Calculated properties

PdSe2 (Pa-3), Mn substituting for Pd, 1 in 8 by MS2 (remark: doubtful: it includes the strain energy of another functional's geometry) => substitutional energy -0.56 eV
K2Zn3O4 (C2/c), S substituting for O (site 1 of 2), 1 in 16 by r²SCAN => substitutional energy 1.19 eV
mcbirneyite (copper(II) orthovanadate), point defect Te_V, 1 in every 4 substituted by PBEsol (remark: doubtful: two programs disagree under PBEsol) => substitutional energy 5.66 eV
Y2Pd2In (P4/mbm), Li substituting for Pd, 1 in 12 by PET-OMat-S (machine-learned potential) => substitutional energy 1.54 eV
Mo2Ir3Rh3 (P-6m2), Cu substituting for Ir, 1 in 9 by r²SCAN => substitutional energy 1.05 eV
hexagonal MnCoGe, point defect Ga_Ge, 1 in every 12 substituted by r²SCAN => substitutional energy -0.11 eV
RbAuC2 (P4/mmm), Ba substituting for Rb, 1 in 8 by optB88-vdW (remark: doubtful: it includes the strain energy of another functional's geometry) => substitutional energy -0.79 eV
rhombohedral Sb4Te3 (R-3m), point defect Zr_Sb (6-fold site), 1 in every 16 substituted by r²SCAN+SOC (remark: doubtful: it includes the strain energy of another functional's geometry) => substitutional energy -1.90 eV
monoclinic Zr2Ta2MoC5 (Cm), point defect B_C (next to 6 Ta), 1 in every 15 substituted by r²SCAN+SOC (remark: doubtful: it includes the strain energy of another functional's geometry) => substitutional energy 0.02 eV
trigonal Sc3Co8Sn (P3m1), point defect Fe_Co (site 1 of 4), 1 in every 24 substituted by r²SCAN => substitutional energy -0.04 eV
rhombohedral Zr2V3Cr (R-3m), point defect Ta_V, 1 in every 12 substituted by r²SCAN+SOC => substitutional energy 0.09 eV
tetragonal SrMg6Al2 (P4/mmm), point defect K_Sr, 1 in every 4 substituted by PBEsol => substitutional energy 1.47 eV
4H-carborundum, point defect As_C (site 2 of 2), 1 in every 36 substituted by HSE06 (remark: doubtful: it includes the strain energy of another functional's geometry) => substitutional energy 4.70 eV
ilmenite-type zinc metasilicate, point defect Sb_Si, 1 in every 8 substituted by r²SCAN+rVV10 => substitutional energy 6.80 eV
tetragonal AuCuIn2Te4 (I-4), point defect Pt_Au, 1 in every 5 substituted by BEEF-vdW (remark: doubtful: it includes the strain energy of another functional's geometry) => substitutional energy 0.45 eV
CoCuAl2 (Fm-3m), Zn substituting for Cu, 1 in 8 by PBEsol (remark: doubtful) => substitutional energy 0.64 eV